C1 Hf6 O2 (#162); DFT (PBEsol) (remark: without LO-TO splitting); highest Γ-point phonon frequency 597 cm-1
Ca$_{4}$Au$_{4}$AlCd intermetallic (#47); PET-OMat-S (machine-learned potential); formation energy per atom -0.69 eV/atom
A15 Cr$_{3}$Pt (#223); DFT (PBEsol); N(E) within ~0.2 eV of E$_{F}$ 1.416 states/eV per atom
radium zinc phosphide RaZn$_{2}$P$_{2}$ (#164); TM; formation energy per atom -0.55 eV/atom
HfRh$_{2}$Al$_{5}$ intermetallic (#8); DFT (PBEsol); volume per atom 15.5 Å^3/atom
Ru$_{3}$Ir$_{2}$Ni$_{2}$ intermetallic (#166), +2% (10$\bar{1}$0) biaxial strain, out-of-plane dimension fixed; DFT (PBEsol); N(E) within ~0.2 eV of E$_{F}$ 1.344 states/eV per atom; energy relative to the unstrained structure 22.95 meV atom⁻¹; mean in-plane normal stress in the tension-positive convention 13.40 GPa
molybdenum selenide Mo$_{3}$Se$_{4}$ (#166); DFT-LDA (remark: not the ground state; doubtful: it includes the strain energy of another functional's geometry); formation energy per atom 0.28 eV/atom
barium gallium bismuth oxide Ba$_{7}$GaBi$_{2}$O$_{2}$ (#139); vdW-DF-cx; N(E) within ~0.4 eV of E$_{F}$ 0.453 states/eV per atom
NaZnCdInS4 (P1); HSE06 hybrid DFT; calculated band-gap energy 2.37 eV
Pt2 S2 Se1 Te1 (#11), external pressure of 1 GPa; rMS-RPBEl; N(E) within ~0.4 eV of E$_{F}$ 0.230 states/eV per atom
O6 Se2 Zr1 (#164), +1.5% biaxial strain parallel to (0001); MACE-MPA-0+D3(BJ) (machine-learned potential); energy relative to the unstrained structure 3.814 meV atom⁻¹; mean in-plane normal stress in the tension-positive convention 2.513 GPa
cesium rubidium calcium arsenide CsRbCa$_{2}$As$_{2}$ (#99); r²SCAN+D3(BJ) (remark: doubtful: it includes the strain energy of another functional's geometry); formation energy per atom -1.06 eV/atom